Within DFT-PBEsol, the neutral phosphorus self-interstitial (Pᵢ) in In₃Ga₂Al₃P₈ (Pm) (supercell of 32 atoms) (remark: doubtful) is found to have a computed largest energy gap near the Fermi level of 0.224 eV. Within DFT (r2SCAN), a neutral aluminum-on-yttrium antisite (AlY) in YAlN₂ (P4̄m2) (supercell of 32 atoms) is found to have a computed largest energy gap near the Fermi level of 1.694 eV and a computed gap between the highest occupied and lowest unoccupied levels of 1.694 eV. A neutral cobalt vacancy defect (VCo) in BaCoS₂O₈ (R3̄) (supercell of 48 atoms) was studied in hybrid DFT (HSE06) (remark: doubtful), where its computed largest energy gap near the Fermi level equals 2.053 eV. Within PBEsol0, Ba₂HoTaO₆ (Fm3̄m) is found to have a computed largest energy gap near the Fermi level of 5.654 eV, a computed gap between the highest occupied and lowest unoccupied levels of 5.654 eV and a largest local magnetic moment (spin contribution) of 3.936 Bohr magnetons. Tin substituting for scandium (SnSc) in cubic ScF₃ (1 of 8 replaced) was studied in hybrid DFT (HSE06), where its computed largest energy gap near the Fermi level equals 4.741 eV, its computed gap between the highest occupied and lowest unoccupied levels equals 0.949 eV, its total spin magnetic moment of the cell equals 1 Bohr magnetons and its largest local magnetic moment (spin contribution) equals 0.293 Bohr magnetons. A neutral H interstitial in K2RuO2F4 (C2/m) (36-atom cell) was studied in hybrid DFT (HSE06), where its computed largest energy gap near the Fermi level equals 2.270 eV, its computed gap between the highest occupied and lowest unoccupied levels equals 2.270 eV, its total spin magnetic moment of the cell equals 1 Bohr magnetons and its largest local magnetic moment (spin contribution) equals 0.478 Bohr magnetons. Within hybrid DFT (HSE06), Rh substituting for W in CaWO4 (I41/a) (12.5% Rh) (remark: doubtful) is found to have a computed largest energy gap near the Fermi level of 1.767 eV, a computed gap between the highest occupied and lowest unoccupied levels of 1.767 eV, a total spin magnetic moment of the cell of 1 Bohr magnetons and a largest local magnetic moment (spin contribution) of 0.398 Bohr magnetons. CsLiZrF₆ (P312) was studied in PBE0, where its computed largest energy gap near the Fermi level equals 9.858 eV and its computed gap between the highest occupied and lowest unoccupied levels equals 9.858 eV. Neutral hydrogen at an interstitial site (Hᵢ) in Cs₃Ag₃P₂ (R3̄m) (supercell of 32 atoms) was studied in DFT (LDA), where its computed largest energy gap near the Fermi level equals 1.301 eV and its computed gap between the highest occupied and lowest unoccupied levels equals 0.000 eV. Germanium substituting for antimony (GeSb) (site 4 of 6) in a sheet of Sb₂SSeTe (1 of 18 replaced) was studied in SCAN+rVV10 (remark: doubtful: the cells may differ in a second way, such as a distortion that only some of them made, so their differences needn't come from the stated change), where its computed largest energy gap near the Fermi level equals 0.738 eV. Within r²SCAN+D3(BJ), BiSb₅Se₂Te₇ (P3m1) is found to have a computed largest energy gap near the Fermi level of 0.351 eV and a computed gap between the highest occupied and lowest unoccupied levels of 0.351 eV. Bismuth substituting for silicon (BiSi) in AgCuCdSiTe₄ (I4̄) (1 of 5 replaced) was studied in DFT-PBEsol (remark: doubtful: the moment doesn't fit the electron count, so bands are partly filled on this k-mesh), where its computed largest energy gap near the Fermi level equals 0.393 eV and its computed gap between the highest occupied and lowest unoccupied levels equals 0.000 eV. Cu₂InGaS₄ (I4̄2m) was studied in HSE12s, where its computed largest energy gap near the Fermi level equals 1.675 eV and its computed gap between the highest occupied and lowest unoccupied levels equals 1.675 eV. Within HSE06+D3, aluminum substituting for carbon (AlC) in CuC₂N₃ (Cmcm) (1 of 12 replaced) is found to have a computed largest energy gap near the Fermi level of 1.835 eV, a total spin magnetic moment of the cell of 1 Bohr magnetons and a largest local magnetic moment (spin contribution) of 0.275 Bohr magnetons. As measured, undoped KTaO3 (Pm-3m) has a band gap of 3.4 eV. Within DFT (r2SCAN), gallium substituting for tantalum (GaTa) in cubic perovskite KTaO₃ (1 of 8 replaced) is found to have a computed largest energy gap near the Fermi level of 2.397 eV and a computed gap between the highest occupied and lowest unoccupied levels of 0.000 eV. Sn₄Ge₄SSe₇ (Pm) was studied in TASK, where its computed largest energy gap near the Fermi level equals 1.300 eV and its computed gap between the highest occupied and lowest unoccupied levels equals 1.300 eV.